Computed values

Crystal, Case, Functional, Mean length of the stretching bonds [Å]
α-cristobalite SiO2(101) surface with 4.9 single silanol groups per nm², "band of the O-H stretch of weakly hydrogen-bonded OH bonded to Si (the lower in wavenumber of 2 such; 3 modes per cell) at the reacting site before the step O-SiMe3* + BCl3 → O-BCl2* + SiMe3Cl (earlier: SiMe3(NMe2) binds at O-H and loses NMe2 as HNMe2), 1.6 nm² cell", PBEsol, 0.984